rev-vdW-DF2//r²SCAN+rVV10 predicts that the reaction Ru(dmbd)(CO)3 → Ru(CO)3* + dmbd* (Ru(dmbd)(CO)3 = tricarbonyl(2,3-dimethylbutadiene)ruthenium) on Ru(0001), with a full layer of H in fcc hollows (1.01 nm² cell) (remark: not checked against measurements) has a reaction energy (from the separated reactants to the adsorbed products) of -0.54 eV.

ωB97M-V//r²SCAN+rVV10 gives the reaction O-H* + HfCl4 → O-HfCl3* + HCl at a full inhibitor layer of aniline (bound by aniline + NH2* → C6H6N* + NH3; 3.8 per nm²) on aminated monoclinic HfO₂(001) with 3.8 × 10¹⁴ cm⁻² bridging NH₂ and 3.8 × 10¹⁴ cm⁻² bridging OH (surface cell area 1.06 nm²) (remark: not checked against measurements; the slab has a lower form) a reaction energy (from the separated reactants to the separated products) of -0.59 eV.

HSE06-D3(BJ)//r²SCAN+rVV10 predicts that the reaction O-[C8H11O2Si]* + MoO2Cl2 → O-MoO2Cl* + [C8H11O2Si]Cl at a full inhibitor layer of trimethoxy(phenyl)silane (bound by SiPh(OMe)3 + H* → SiC8H11O2* + CH4O; 1.8 per nm²), less one molecule per cell, on amorphous Al2O3 with 7.2 OH per nm² (1.11 nm² cell) (remark: not checked against measurements; one patch of a glass that a learned potential made; the slab has a lower form) has a reaction energy (from the separated reactants to the adsorbed products) of -0.65 eV.

rev-vdW-DF2//r²SCAN+rVV10 predicts that the reaction Si-H* + HfCp(NMe2)3 → Si-Hf(NMe2)3* + CpH (HfCp(NMe2)3 = (cyclopentadienyl)tris(dimethylamido)hafnium) on Si(110), with one H on each top Si atom (1.25 nm² cell) (remark: not checked against measurements) has a reaction energy (from the separated reactants to the separated products) of 0.70 eV.